DFT results

Sn2S3Se (space group P3m1), -0.5% biaxial strain in the (0001) plane; PBEsol+D3(BJ); strain energy per atom 0.629 meV atom⁻¹; direction-averaged in-plane stress σ_ip (positive for tension) -0.777 GPa
MgO4SiZn (space group #74), (001)-plane biaxial strain: -0.8%; GGA-PBEsol; distance from Zn to its farthest first-shell neighbor 2.165 Å; lattice strain perpendicular to the (001) planes 0.879 %